| crystal | space group | case | theory | ionization energy [eV] |
|---|---|---|---|---|
| monoclinic ordered In₀.₂Ga₀.₈P | Cm | (010) surface plane, d_slab = 3.9 Å | LDA | 5.77 |
| rhombohedral PbBr₂ (lead bromide) | R3̄m | atomically thin sheet, 1 layer thick | LDA | 7.30 |